Computed values

compound; system; theory; remark; ¹⁷O C_Q [MHz]; EFG tensor asymmetry
a-InGaZnO4 obtained at a quenching rate of 3 K ps⁻¹; "O atom (bonded to 3 In and 1 Zn; 3.96 Å from the defect) at interstitial H (charge -1; as a hydroxyl; nearest metals Ga at 2.4 Å, In at 2.5 Å, In at 2.8 Å, In at 3.2 Å and Zn at 3.3 Å)"; DFT-r2SCAN; "such values missed their lab check; a learned potential made the glass; it may ionize in a larger cell; metals trap two of the electrons, and in HSE06 such forms are almost never as stable as charge +1; includes a lasting rearrangement of the glass"; 4.82; 0.52